First-principles data

TASK gives NaMnAs (space group P4/nmm, no. 129) ((110) biaxial strain, ε = +2.4%) (remark: doubtful) a mh* (harmonic average over directions) of 0.463 m_0.
PBE+D3(BJ) predicts that SiO₂ (space group P6₂22, no. 180) (+1% [0001] uniaxial strain) (remark: doubtful) has a mh* (harmonic average over directions) of 2.570 m_0.
DFT-r2SCAN gives MgGeO₃ ilmenite (remark: doubtful) a mh* (harmonic average over directions) of 2.032 m_0.
SCAN predicts that HfZrGe2O8 (space group I-4m2) has a mh* (harmonic average over directions) of 2.347 m_0.
DFT-PBEsol predicts that Hf₃SiO₈ (space group Pmm2, no. 25) (constrained to the Hf₃TiO₈ lattice) (remark: doubtful) has a mh* (harmonic average over directions) of 1.145 m_0.
DFT-PBEsol predicts that Sc₂AlN₃ (space group Immm, no. 71) (constrained to the Sc₂GaN₃ lattice) has a mh* (harmonic average over directions) of 0.403 m_0.
DFT-PBE gives Ba₂SnZrO₆ (space group P4/mmm, no. 123) (remark: doubtful) a mh* (harmonic average over directions) of 1.343 m_0.
revPBE gives YLuAl₂O₆ (space group P-3m1, no. 164) a mh* (harmonic average over directions) of 1.284 m_0.
rev-vdW-DF2 predicts that WMo3Te8 (space group Imm2) (remark: doubtful) has a mh* (harmonic average over directions) of 1.505 m_0.
DFT-r2SCAN predicts that Ge₂Si₃ (space group R3m, no. 160) ((0001) biaxial strain, ε = +2%) has a mh* (harmonic average over directions) of 0.172 m_0, a total energy per atom referenced to zero strain of 10.78 meV atom⁻¹ and an average in-plane stress (tensile positive) of 3.982 GPa.
PBE+D3 predicts that Li₂SrSnS₄ (space group I-42m, no. 121) (under 2 GPa) has a mh* (harmonic average over directions) of 0.749 m_0.
vdW-DF-C09 gives Ba₂TlReO₆ (space group Fm-3m, no. 225) a mh* (harmonic average over directions) of 0.339 m_0.
vdW-DF-C09 predicts that Ga₃Sc₂Sb₅ (space group Imm2, no. 44) (constrained to the Ga₃Al₂Sb₅ lattice) has a mh* (harmonic average over directions) of 0.484 m_0.
DFT-PBE predicts that GeSiO₄ (space group C2/m, no. 12) (under 1.5 GPa) has a mh* (harmonic average over directions) of 1.274 m_0.
DFT-PBEsol predicts that Si₂GeN₄ (space group P2₁/m, no. 11) (ε = +2% along [010], all other strain components zero) has a mh* (harmonic average over directions) of 1.073 m_0, a total energy per atom referenced to zero strain of 6.502 meV atom⁻¹ and an axial stress under uniaxial loading (tensile positive) of 9.213 GPa.
DFT-r2SCAN gives defect chalcopyrite CdGa₂Se₄ (space group I-4, no. 82) a mh* (harmonic average over directions) of 0.363 m_0.
rev-vdW-DF2 gives WMo3Se8 (space group P-6m2) a mh* (harmonic average over directions) of 1.016 m_0.
DFT-PBEsol predicts that InGaAl₂P₄ (space group R3m, no. 160) (-1.5% [0001] uniaxial strain) has a mh* (harmonic average over directions) of 0.356 m_0, a total energy per atom referenced to zero strain of 2.157 meV atom⁻¹ and an axial stress under uniaxial loading (tensile positive) of -2.091 GPa.
DFT-PBEsol predicts that La₂CdSnO₆ (space group P2₁/c, no. 14) ([100], [010] shear strain component = +1.2%) (remark: doubtful) has a mh* (harmonic average over directions) of 1.030 m_0.
DFT (LDA) gives SnGe2S3 (space group P3m1) (remark: doubtful: the gap is so narrow that the bands may be inverted) a mh* (harmonic average over directions) of 0.133 m_0.
DFT-PBE gives Ga3P2As (space group Cc) (-1% biaxial strain in the (001) plane) a mh* (harmonic average over directions) of 0.157 m_0, a total energy per atom referenced to zero strain of 2.402 meV atom⁻¹ and an average in-plane stress (tensile positive) of -1.759 GPa.
rev-vdW-DF2 gives WMoO₆ (space group P2₁/m, no. 11) a mh* (harmonic average over directions) of 1.742 m_0.
DFT-PBEsol predicts that Sn₃Ge₃N₈ (space group R3, no. 146) (remark: doubtful) has a mh* (harmonic average over directions) of 1.657 m_0.
DFT-PBEsol gives In₃AlN₄ (space group Cm, no. 8) a mh* (harmonic average over directions) of 0.183 m_0.